DFT results

Within SevenNet-l3i5 (machine-learned potential), MoWPt4Co2 (Amm2) (1 + 1 superlattice) is found to have a shear modulus (Hill average) of 48.27 GPa, a Young's modulus (Hill average) of 135.8 GPa, a highest zone-centre vibration of the computed cell of 199.6 cm⁻¹, a Poisson's ratio (Hill average) of 0.407, a longitudinal speed of sound in a polycrystal of 4.249 km/s and a transverse speed of sound in a polycrystal of 1.684 km/s. C11b Cr2Al (I4/mmm) was studied in PET-OMat-S (machine-learned potential), where its shear modulus (Hill average) equals 99.71 GPa, its Young's modulus (Hill average) equals 227.8 GPa, its elastic constant C11 equals 220.9 GPa, its elastic constant C12 equals 26.77 GPa, its elastic constant C13 equals 56.81 GPa and its elastic constant C33 equals 237.9 GPa.